## P21/c HfO₂ with 6.25% of the cations replaced by Ce, epitaxially strained to the (001) plane of the polar phase at -2% biaxial strain, in its own lowest-energy orientation, single Hf₃₀Ce₂O₆₄ SQS
r2SCAN+rVV10 results
remark: not checked against measurements
energy relative to the polar Pca21 film: -17.7 meV per formula unit

## Ge-doped antipolar orthorhombic Pbca ZrO₂ with 6.25% of the cation sites occupied by Ge, epitaxially strained to the (111) plane of the polar phase at 0% biaxial strain, in its own lowest-energy orientation, single Zr₃₀Ge₂O₆₄ SQS
DFT (r2SCAN) results
remark: not checked against measurements
energy relative to the polar Pca21 film: 27.0 meV per formula unit

## antipolar orthorhombic (Pbca) ZrO₂ doped with 3.12 cat.% Ca, charge-compensated by oxygen vacancies on 1.56% of the O sites, epitaxially strained to the (111) plane of the polar phase at -1% biaxial strain, in its own lowest-energy orientation, single Zr₃₁CaO₆₃ SQS
HSE06 on r2SCAN+rVV10 geometries results
remark: not checked against measurements
energy relative to the polar Pca21 film: -9.4 meV per formula unit

## polar orthorhombic Hf₀.₅Zr₀.₅O₂ (space group 29) with cation-site Al at 6.25% and compensating O vacancies on 1.56% of the O sublattice, epitaxially strained to the (001) plane of the polar phase at -1% biaxial strain, in its own lowest-energy orientation, single Hf₁₅Zr₁₅Al₂O₆₃ SQS
DFT (r2SCAN) results
remark: not checked against measurements
energy relative to the polar Pca21 film: 0.0 meV per formula unit

## Si-substituted Pca2₁ ZrO₂, 6.25% of cation sites, epitaxially strained to the (111) plane of the polar phase at -1% biaxial strain, in its own lowest-energy orientation, single Zr₃₀Si₂O₆₄ SQS
DFT (r2SCAN) results
remark: not checked against measurements
energy relative to the polar Pca21 film: -0.1 meV per formula unit

## Hf₀.₅Zr₀.₅O₂ in the orthorhombic Pbcn structure with 6.25% Ti substitution on the cation sublattice, epitaxially strained to the (001) plane of the polar phase at -3% biaxial strain, in its own lowest-energy orientation, single Hf₁₅Zr₁₅Ti₂O₆₄ SQS
DFT-PBEsol results
remark: not checked against measurements
energy relative to the polar Pca21 film: -2.6 meV per formula unit

## tetragonal-phase ZrO₂ with space group P42/nmc, lattice-matched to the polar phase's (111) plane under 0% biaxial strain, in its own preferred orientation by energy
DFT (r2SCAN) results
remark: the same calculation in r2SCAN+rVV10 missed its lab check
energy relative to the polar Pca21 film: 31.0 meV per formula unit

## tetragonal-phase HfO₂ with space group P42/nmc, lattice-matched to the polar phase's (001) plane under -2% biaxial strain, in its own preferred orientation by energy
RPA@r2SCAN on r2SCAN+rVV10 geometries results
remark: the same calculation in r2SCAN+rVV10 missed its lab check
energy relative to the polar Pca21 film: 68.8 meV per formula unit